## VScC₂ (space group R3̄m), under biaxial strain of +0.75% in the (0001) plane
DFT (PBE) results
unit cell dimension a: 3.097 Å
lattice parameter c: 15.34 Å
volumetric mass density: 4.688 g/cm3
mean nearest-neighbour distance: 2.161 Å
shortest V–neighbor distance in the first coordination shell: 2.121 Å
maximum distance from V to its first-shell neighbors: 2.121 Å